Calculated properties

compound	functional	potential for clearing [eV]	average surface stress τ_avg [N/m]	distance in chemical potential to a phase boundary [eV]
tin in silicon (001) strained by +3% and exposed to bismuth at Δμ = −0.99 eV	r²SCAN	-1.06	-0.143	0.074